Computed values

LAK on r²SCAN geometries gives β-Ga2O3 (C2/m) with Ta on 4.17% of the Ga sites (1.6×10²¹ cm⁻³) (periodic array of neutral dopants, site beside 6 O, at the undoped r2SCAN lattice, no spin-orbit coupling) (remark: not checked against measurements) a share of the conduction band edge on Ta of 21 % and a spin splitting of the conduction band edge (minority minus majority) of 0.141 eV.
TASK on r²SCAN geometries gives β-phase Ga2O3 (C2/m) doped on Ga sites to Ta/(Ta + Ga) = 1.67 at.% (6.3×10²⁰ Ta atoms/cm³) (periodic array of neutral dopants, site beside 6 O, at the undoped r2SCAN lattice, no spin-orbit coupling) (remark: not checked against measurements) a share of the conduction band edge on Ta of 2.2 % and a spin splitting of the conduction band edge (minority minus majority) of -0.006 eV.
LAK on r²SCAN+rVV10 geometries predicts that 2H-WSe2 (P63/mmc) containing 2.0×10²¹ cm⁻³ substitutional Ta_W defects (12.5% of W sites) (bulk layered crystal, periodic array of neutral dopants, at the undoped r2SCAN+rVV10 lattice, no spin-orbit coupling) (remark: not checked against measurements) has a share of the conduction band edge on Ta of 2.3 % and a spin splitting of the conduction band edge (minority minus majority) of 0.016 eV.
TASK on r²SCAN geometries gives Ta-doped InGaZnO4 (R3m, 25% of In sites substituted, 3.1×10²¹ cm⁻³) (crystal with Ga and Zn in separate layers, periodic array of neutral dopants, at the undoped r2SCAN lattice, no spin-orbit coupling) (remark: not checked against measurements; dopant states pin the Fermi level, so the carrier count is an estimate) a share of the conduction band edge on Ta of 9.2 % and a spin splitting of the conduction band edge (minority minus majority) of 0.218 eV.